Within ωB97M-V//ωB97X-D3(BJ), gas-phase Zr(SH)⁺ production via e⁻ + Zr(SH)₂ → Zr(SH)⁺ + SH + 2e⁻ (remark: not checked against measurements; a ground state's spin is unsure) is found to have a thermodynamic threshold energy at 0 K of 10.40 eV. Within r2SCAN+rVV10//rev-vdW-DF2, the reaction Ir(C2H4)2Cp(g) + 5/4 (CH3)3CNH2(g) → Ir(s) + 51/8 C2H4(g) + 5/4 HCN(g) (remark: this method missed its lab check, putting depositions too far uphill) is found to have an electronic energy change of the reaction, ΔE of 5.56 eV, a reaction Gibbs energy at 200 °C with all gaseous species at partial pressures of 1 bar of 0.84 eV, a reaction Gibbs energy at 300 °C with all gaseous species at partial pressures of 1 bar of -0.03 eV and a reaction Gibbs energy at 400 °C with all gaseous species at partial pressures of 1 bar of -0.90 eV. Within HSE06 ΔSCF on r2SCAN+rVV10 geometries, a C atom (bonded to 3 H and Al) of intact adsorbed AlMeCl2 on OH-terminated α-cristobalite SiO₂(101) bearing 4.9 single Si–OH groups per square nanometer (θ = 0.61 nm⁻²) (remark: not checked against measurements) is found to have a core-level C 1s binding-energy shift (relative to C bonded to 3 H and Al in gaseous AlMeCl2) of -1.37 eV. gaseous Ru(CNMe) (name: (methyl isocyanide)ruthenium) was studied in r2SCAN-D4//ωB97X-D3(BJ) (remark: the singlet is spin-contaminated, so the true gap is probably about twice this), where its electronic energy of the singlet state with respect to the triplet state equals 0.36 eV. Within DFT-HSE06, the Li_Zn–N_O pair in monoclinic IGZO (InGaZnO₄) [P2/m] (ordered cations, ground-state configuration in each charge state) (remark: the pair may not be bound; not checked against measurements) is found to have a lowest eigenvalue of the elastic dipole tensor in charge state -2, with the Fermi level at the VBM (positive for lattice expansion) of -6.5 eV, an intermediate principal component of the defect elastic dipole in charge state -2, Fermi energy at the valence-band maximum, positive for a defect that expands the host of 0.6 eV and a largest principal value of the elastic dipole tensor in charge state -2 with the Fermi level at the VBM (positive for lattice expansion) of 4.5 eV. the gas-phase ion-pair formation e⁻ + GaMe(OEt) → Ga(OEt)⁺ + CH3⁻ + e⁻ was studied in PBE0-D3(BJ)//ωB97X-D3(BJ) (remark: not checked against measurements), where its thermodynamic threshold energy at 0 K equals 9.72 eV. A Zr atom (bonded to 4 Cl, and to O and Ru of the surface) of intact adsorbed ZrCl4 on Ru(0001) surface with a 1/4 ML p(2×2) oxygen adlayer in hcp hollow sites (θ = 0.99 nm⁻²) was studied in r2SCAN on r2SCAN+rVV10 geometries, where its Zr Bader charge (ground state) equals 2.31 e, its final-state Bader charge of Zr, including the core-hole charge equals 2.02 e and its Bader electrons gained by the adsorbate upon core-hole creation (overestimates the charge transfer) equals 1.09. the gas-phase reaction InCl3(OMe2) → InCl3 + Me2O was studied in a collision-limit estimate on PBE0-D3(BJ) (remark: not checked against measurements), where its log10 k∞ (s⁻¹), upper bound, 200 °C equals 7.5, its log10 k∞ (s⁻¹), upper bound, 300 °C equals 9.3 and its log10 k∞ (s⁻¹), upper bound, 400 °C equals 10.5. Within transition-state theory on r2SCAN+rVV10, one Xe atom in non-crystalline silicon oxycarbide containing 9 atom % C but no H (simulation cell Si₄₂C₁₀O₆₄) (remark: not checked against measurements; the glass is a bond-switching model; uncertain by an order of magnitude or more; a real film may be far more permeable; in some cells the top is approximate, as no saddle converged) is found to have a base-10 logarithm of the dilute-gas permeability P in mol/(m s Pa) at 200 °C, median across 5 cells of -36.5, a base-10 logarithm of the dilute-gas permeability P in mol/(m s Pa) at 400 °C, median across 5 cells of -29.9 and a base-10 logarithm of the dilute-gas permeability P in mol/(m s Pa) at 900 °C, median across 5 cells of -23.2. the removal of OH from gaseous GeF(OH) to leave GeF was studied in r2SCAN-D4//ωB97X-D3(BJ) (remark: not checked against measurements), where its dissociation energy at 0 K equals 4.56 eV. Within r2SCAN+rVV10, a surface Ge atom (bonded to H, 2 Ge and Si; level with the surface's top heavy atom) of Si0.5Ge0.5(100)-(2×1), with one H on each dimer atom (remark: one random arrangement of the alloy) is found to have a germanium–hydrogen bond length of 1.54 Å, a min. Ge-Ge bond distance of 2.44 Å, a maximum bond distance r_max(Ge–Ge) of 2.45 Å and a germanium–silicon bond length of 2.45 Å. the elementary step SiN(CH₃)₂* + * → N(CH₃)₂* + Si* on W(110) was studied in harmonic transition-state theory on r2SCAN+rVV10//rev-vdW-DF2 (remark: the same calculation in rev-vdW-DF2 missed its lab check on barriers), where its log₁₀ of the forward rate constant kf (s⁻¹) at 200 °C equals 6.3, its log₁₀ of the forward rate constant kf (s⁻¹) at 300 °C equals 7.3, its log₁₀ of the forward rate constant kf (s⁻¹) at 400 °C equals 8.0 and its log10 of the reverse rate constant in s⁻¹ at 300 °C, per site at unit coverages equals 4.9. Randomly placed H atoms on N sites in TaN [Fm-3m] (5.8 per 100 lattice sites, or 12% of the N sites) was studied in r2SCAN on PBEsol geometries (remark: the perfect host distorts too), where its electronic density of states at the Fermi energy, N(EF) equals 0.29 states/(eV atom). an isolated pair of neutral Ti and Sr atoms (lowest electronic state found, spin-unrestricted) was studied in scalar-relativistic r2SCAN, where its S² expectation value at an internuclear distance of 0.25 Å equals 0.05, its S² expectation value at an internuclear distance of 0.3 Å equals 6.00, its S² expectation value at an internuclear distance of 0.35 Å equals 2.01, its S² expectation value at an internuclear distance of 0.4 Å equals 2.05, its S² expectation value at an internuclear distance of 0.45 Å equals 2.05 and its S² expectation value at an internuclear distance of 0.5 Å equals 2.05. Within DFT-r2SCAN, an O atom (bonded to 4 In; 3.51 Å from the defect) at an O vacancy (charge 0; the missing O was bonded to 2 In and 1 Ga; nearest metals In at 1.7 Å, In at 1.7 Å, Ga at 2.6 Å, Ga at 3.1 Å and Ga at 3.3 Å) in In-Ga-O in the amorphous phase (In:Ga at. ratio 2:1) (remark: not checked against measurements; a learned potential made the glass; it may ionize in a larger cell; with the core hole its sign may differ) is found to have an initial-state ΔBE(O 1s) vs. the O mean in the defect-free film of -0.29 eV and an initial-state O 1s core-level binding energy shift relative to the same atom in the defect-free structure of -0.39 eV. A surface Si atom (bonded to 3 Si, and to O of the adsorbate; 0.5 Å below the adsorbate-free surface's top heavy atom) beside intact adsorbed W(CO)6 on bare Si(100), with buckled dimers (p(2×2)) (coverage 0.85 per nm²) was studied in PBEsol ΔSCF on r2SCAN+rVV10 geometries (remark: its lab check passed, but had no case like this; at best metastable, as a reacted form is lower), where its Si 2p3/2 binding energy (referenced to the vacuum level of the adsorbate-free surface, calibrated to one measured line) equals 104.92 eV and its Si 2p3/2 CLS relative to the substrate component equals 0.58 eV.